Calculated properties

Task: estimate the hybrid DFT (HSE06) result for LaAl [Cmcm].
Answer: density of states within about 0.4 eV of the Fermi level 0.488 states/eV per atom, shear modulus (Hill average) 36.99 GPa, Young's modulus (Hill average) 90.69 GPa, Poisson's ratio (Hill average) 0.226, longitudinal speed of sound in a polycrystal 4.496 km/s and transverse speed of sound in a polycrystal 2.675 km/s

Task: estimate the DFT (PBEsol) result for Mo_W^0 (site 2 of 3) in Mo6W5Ta [Immm] (24-atom simulation cell, with respect to the elemental phases).
Answer: formation energy 0.02 eV

Q: What does DFT (PBEsol) give for a (010) slab of WVTaSi6 [Fmm2] (4.0 Å thick film)?
A: The work function is 4.40 eV.

Task: estimate the hybrid DFT (HSE06) result for Ge_Sr^0 in melilite-type MnSr2Ge2O7 (48-atom simulation cell, with respect to the elemental phases).
Answer: formation energy 5.22 eV

Q: What does DFT (PBEsol) give for a (11-20) slab of IrV2C [P6_3/mmc] (4.2 Å thick film)?
A: The calculated band gap is 0.00 eV.

Task: estimate the DFT (r2SCAN) result for Os12W2CrNb [P3m1].
Answer: density of states within about 0.4 eV of the Fermi level 0.832 states/eV per atom and energy of mixing from NbWOs6 and CrWOs6 in the P-3m1 structure 9.413 meV/atom

Q: What does DFT (PBEsol) give for a neutral Sr vacancy in Sr2TiRuO6 [Fm-3m] (40-atom cell, from the pure elements) (remark: doubtful)?
A: The formation energy is 6.03 eV.

Q: What does PET-OMAD-S (machine-learned potential) give for Ir3RhAl4 [I4/mmm]?
A: The bulk modulus is 218 GPa.